Calculated properties

formula, symmetry, case, theory, remark, result
wurtzite GaN, P63mc, "Mn on Ga's site next to interstitial F, in its lowest form at each charge", DD-r2SCAN, not checked against measurements, "trace of the relaxation volume tensor for q = +1, E_F at the VBM 6.5 Å3; Ω_rel for q = +1 with E_F at the conduction-band minimum 12.6 Å3; ∂E^f/∂ε_biax, (001) plane, tensile ε > 0, q = +1, E_F = VBM -169 meV/%; lowest slope of formation energy vs. tensile strain among defect orientations, uniaxial stress along [100], charge +1, Fermi level at the valence band maximum -63 meV/%; formation energy change per unit tensile strain under [100] uniaxial stress, highest value over orientations, q = +1, E_F at the valence band maximum -45 meV/%"
La_Hf in the TiN(001)–m-HfO₂(010)–TiN(001) capacitor stack with 7.5 surplus O per nm², -, "5.7 Å from the electrode's outer plane at interface 1, in the monoclinic HfO2, at a site bonded to 7 O, 9.4×10¹³ per cm²", hybrid DFT (HSE06), one site in one model, "charge state q(E_F = E_F,electrode) -1 e; Bader charge transfer from defect to electrode, in electrons gained by the electrode -0.35; d(La–O), shortest bond of the La atom 2.220 Å; Bader charge of the La atom 2.17 e"
"gallium zinc oxide (amorphous, 5 Ga per 1 Zn)", -, "Ga atom (with a share of the trapped electrons; neighbours O at 1.90, 1.93 and 2.05 Å; nearest metal Ga at 2.49 Å; 1.74 Å from the defect) at an O vacancy (charge 0; the missing O was bonded to 3 Ga; nearest metals Ga at 1.5 Å, Ga at 1.7 Å, Ga at 2.4 Å, Ga at 3.1 Å and Ga at 3.4 Å)", r2SCAN ΔSCF, not checked against measurements; a learned potential made the glass, Ga 2p binding energy relative to the average for gallium in the defect-free film -0.25 eV
Ir, Fm3̄m, "brittle cleavage parallel to the (210) crystallographic plane, with a stepped cut in a cell of 4.71 × 7.19 Å at 77°", PBEsol on rescaled r2SCAN geometries, not checked against measurements, "relaxed W_sep (two-surface total, lowest-energy r2SCAN geometry found) 6.94 J/m^2"
HF₂⁻-induced splitting of GeH₂(SiH₃)-SiH₃ (SiGe model cluster) at its Ge–Si bond under aqueous conditions, -, "2 further explicit waters, etchant at 1 mol/L, direct path with no adduct", PBE0-D3(BJ)/SMD//B3LYP-D4, this method missed its lab check; ωB97M-V's barriers for Ge and SiGe are far above those from measured etch rates, largest free energy barrier at 25 °C measured from the reactants or any preceding minimum 161.8 kJ mol⁻¹; base-10 logarithm of the per-bond Eyring rate in s⁻¹ at 25 °C and an etchant concentration of 1 mol L⁻¹ -15.6
Mo(N(CH3)2)4 adsorbed on Si-terminated tetragonal MoSi2(112) precovered with 1.2 N(CH3)2 per nm², -, 1.65 nm² cell, r2SCAN+rVV10//rev-vdW-DF2, the same calculation in rev-vdW-DF2 missed its lab check on clean surfaces, adsorption energy ΔE_ads (exothermic negative) -3.45 eV
"hydroxyl-terminated α-Al₂O₃(0001), 15.3 bridging OH per nm²", -, "reaction O-AlEt2* + O3 → O-AlEt(CH2CH2-OOOH)* (oxidant's insertion; following O-H* + AlEt3 → O-AlEt2* + C2H6; the grafted Al is bonded to one O and one OH of the surface), 1.37 nm² cell", transition-state theory on RPBE//r2SCAN+rVV10, not checked against measurements; a barrierless path may exist; a lower path may exist; its electronic state is in doubt; one determinant describes ozone poorly, log10(k/s⁻¹) from the adsorbed state at 100 °C 8.8
amorphous In-Ga-Zn oxide (In:Ga:Zn = 10:1:1), -, "O atom (neighbours In at 2.08 Å (which has 5 O), In at 2.09 Å (5 O), In at 2.19 Å (5 O), In at 2.39 Å (6 O)), defect-free, quenched sample 5, 1 eV broadening, energy scale calibrated to ZnO's measured peak", LAK with a full core hole on r2SCAN geometries, such values missed their lab check; a learned potential made the glass, O K-edge absorption threshold (taken at a cross-section of 0.25 Mb) 531.70 eV; centre of gravity of the oxygen K-edge X-ray absorption spectrum over 528–548 eV 538.25 eV; photon energy of the 1st of 3 absorption maxima at the oxygen K edge 533.4 eV; energy position of oxygen K-edge XANES peak 2 of 3 537.7 eV; O K-edge XAS peak energy E_peak (3rd of 3) 547.4 eV
HfO₂ on Si(110) with an interfacial SiO₂ layer, -, O atom (bonded to 4 Hf at 2.11 to 2.66 Å; 2.2 Å from the defect's centre; 1.7 Å into the amorphous HfO2 from the SiO2/HfO2 interface nearest the channel's upper face) at an O vacancy (charge +2; 3.5 Å into the amorphous HfO2 from the SiO2/HfO2 interface nearest the channel's upper face) in a stack, PBEsol ΔSCF on HSE06 geometries, atoms' shifts narrowly missed their lab check; one small model of the interface; includes a wider rearrangement of the stack; atoms move off their sites; the defect has rebonded away from its first site; a final state kept from drawing electrons into an empty level; includes this model's interface dipole, O 1s binding energy shift with respect to the average peak position within the amorphous SiO₂ on top of the channel without the defect -0.89 eV; ground-state part of the O 1s core-level binding-energy shift vs. the average line in defect-free a-SiO₂ on the channel's upper face 0.32 eV; final-state ΔE_B of O 1s relative to the mean line in amorphous SiO₂ on the channel's upper surface without the defect -1.21 eV
cubic In₂O₃, -, "Zn substituting for In adjacent to a F interstitial defect, charge -1, spin 1/2, on the In site with 6 O at a mean 2.18 Å, about C1 symmetry, nucleus: Zn with 6 O at 2.01 to 2.28 Å, part of the defect, 2.01 Å from the atom with the most spin", DD-PBE0 on HSE06 geometries, -, ⁶⁷Zn electric quadrupole coupling e²qQ/h -18.8 MHz; integrated spin magnetization in the atom's Voronoi volume 0.000 electrons
S₃SeZn₄, P4̄3m, "Co substituting for Zn, an ordered alloy", hybrid DFT (HSE06), this method missed its lab check, q_max (stable charge states) 0.00 e; lower limit of the stable charge states -1 e
cleavage of the Ti–O bond by HF in water for the Ti(OH)₂F-OTi(OH)₃ cluster model of TiO₂, -, "3 further explicit waters, etchant at 1 mol/L, an alternative to the lowest path found, a path on which the metal first binds the new group", LC-ωPBE-D3(BJ)/SMD//B3LYP-D4, "this method missed its lab check; the metal has fewer neighbors than in many solids, so may react far more easily than its film; the metal may hold too few waters; ωB97M-V's barriers on metals are below measured ones; forms with a further bridge, which can be much lower, were left out", largest free energy barrier at 25 °C measured from the reactants or any preceding minimum 34.0 kJ mol⁻¹
zircon-type O₄SiZr, -, "P substituting for Si adjacent to a H interstitial defect, charge 0, Cs symmetry, local vibrational mode: the 3rd highest of 5, a bend or wag of H across its bond to P", PBEsol at r2SCAN's lattice, may lie within the host's longitudinal optical band, harm. freq. 1050 1/cm
gaseous WBr, -, name: tungsten monobromide, G0W0@ωB97X-D3(BJ)//ωB97X-D3(BJ), not checked against measurements, "electron binding energy of occupied level 7, numbered downward from the highest with degenerate levels taken together 12.0 eV; electron binding energy of occupied level 8, numbered downward from the highest with degenerate levels taken together 23.1 eV"
bare (111)-oriented Cu, -, "band of the symmetric C-H stretch of CH3 bonded to Si (3 modes per cell) at the reacting site after the step SiMe3(NMe2) → SiMe3* + NMe2*, 0.9 nm² cell", r2SCAN+rVV10, not checked against measurements; the product may have lower forms, per-cell infrared absorption intensity for light polarized normal to the surface 27 km/mol
"indium zinc oxide (amorphous, 5 In per 1 Zn)", -, "In atom (bonded to 5 O and 1 H; to 6 O without the defect; 2.06 Å from the defect) at an O vacancy with one H 3.4 Å away (charge -1; as H on metal; the missing O was bonded to 3 In and 1 Zn; the metals nearest to the vacant site are In at 1.7 Å, In at 2.0 Å, In at 2.4 Å, In at 2.5 Å and Zn at 3.7 Å)", DFT (r2SCAN), "such values missed their lab check, which had only other elements; a learned potential made the glass; the structure isn't a minimum in HSE06; it may ionize in a larger cell; metals trap two of the electrons, and in HSE06 such forms are almost never as stable as charge +1; the sign means little, as η is near 1", C_Q(¹¹⁵In) -242 MHz; EFG asymmetry parameter η 0.95
polar orthorhombic (Pca21) Hf0.5Zr0.5O2 with Zn on 3.12% of the cation sites and compensating vacancies on 1.56% of the O sites, -, "(111) film at +2% biaxial strain, one quasi-random Zr16Hf15ZnO63 cell, uniform polarization reversal through the tetragonal structure", DFT (r2SCAN), the same calculation in r2SCAN+rVV10 missed its lab check; the tetragonal structure is distorted; real films switch at far lower fields, "ideal coercive field from the steepest point of the switching energy profile, forward 9.2 MV/cm; intrinsic coercive field from max. dE/dP along the path, backward switching 6.0 MV/cm"
tetragonal (P42/nmc) HfO2 with Mg on 6.25% of the cation sites and Mo on 6.25% of the cation sites, -, "stress-free, one quasi-random Hf28Mg2Mo2O64 cell", DFT (LDA), "the same calculation in r2SCAN+rVV10 missed its lab check; the tetragonal cell is distorted, and is tetragonal only on average", mean static dielectric constant at fixed strain 28.9; lowest principal static dielectric constant at constant strain 21.2; second-largest principal static permittivity at constant strain 28.0; largest principal static relative permittivity ε^S 37.4
"coherent, periodic (110) multilayer of perovskite-phase BaTiO₃ and BaSnO₃", -, "1 and 1 cation planes in turn, stress-free, space group P4mm, pseudocubic axes a ≤ b", DFT (PBEsol), the same calculation in PBEsol on the r2SCAN+rVV10 structure missed its lab check, "clamped-ion permittivity ε_∞,a 5.23; clamped-ion permittivity along the b axis 5.23; optical-frequency dielectric constant for E ∥ c 4.99"
α-cristobalite SiO2(101) with 4.9 single silanols per nm², -, "band of the O-H stretch of OH bonded to Hf and O (one mode per cell) at the reacting site after the step O-HfCl3* + H2O2 → O-HfCl2(OOH)* + HCl (earlier: HfCl4 binds at O-H and loses Cl as HCl), 1.6 nm² cell", rev-vdW-DF2, such values missed their lab check in r2SCAN+rVV10; the product may have lower forms, harm. freq. 3516 1/cm
supported Zn_4 cluster on a single layer of MoS₂, -, lowest heaped or upright form, r2SCAN+rVV10, -, "smallest Zn-Zn separation within the cluster 2.60 Å; minimum distance to surface S atoms 3.11 Å; net Bader charge of the cluster 0.31 e; Hirshfeld net spin population N↑ − N↓ of the cluster 0.0 Bohr magnetons; cluster–support adhesion energy, E_adh (gas-phase cluster fixed in the adsorbed geometry as reference, positive for binding) 0.62 eV"
4H-SiC, P63mc, "Al on C's site, 4H polytype, hexagonal (h) C site, charge +3, 2 unpaired electrons, Al relaxed off the site, like an interstitial beside a vacancy", DFT (PBEsol), "its small supercell probably lowers the symmetry; from a small supercell, whose images affect the defect strongly", d(Al–Si) for the 3rd closest Si neighboring Al or its starting site 2.31 Å; Al–Si bond-stretching force constant (3rd closest Si atom among the neighbours of Al and of its original site) 9.1 eV/Å²; aluminum–silicon separation for the 4th closest Si in the combined coordination environment of Al and its unrelaxed site 3.53 Å; Al–Si stretching force constant for the 4th nearest Si among the neighbors of Al and of its initial site 1.3 eV/Å²
"•N≡Ga3 dangling bond with an added Cl, near the interface of Si₃N₄ on polar-face Al₀.₂₅Ga₀.₇₅N", -, "1.0 Å into the Al0.25Ga0.75N from interface 2, the N face, (000-1), of Al0.25Ga0.75N against Si3N4", hybrid DFT (HSE06), "one site in one model; the site was built around H, so may be tight; a lower structure may be missing; the passivant doesn't stay bonded at the defect; the defect moves or rebonds away from this site; not checked against measurements", "detachment energy of chlorine as a free atom, with the charge state staying at -1 -0.37 eV; binding energy with respect to free atomic chlorine for a Fermi level at the Al₀.₂₅Ga₀.₇₅N conduction-band edge (positive means favourable) 1.62 eV"
[Co(H₂PO₄)₂(H₂O)₄]⁺(aq), -, "octahedral, singlet, ligand bound by 2 phosphoryl O, protonated at phosphoryl O ×4; ligand, in any protonation state: phosphate", B3LYP-D4/C-PCM with 12 explicit outer waters, -, mean Co–O_phosphoryl distance 1.889 Å; average Co–OH₂ bond length 1.930 Å; number of H-bonds donated to outer-shell waters 8; number of hydrogen bonds donated to the solute by outer-shell water molecules 4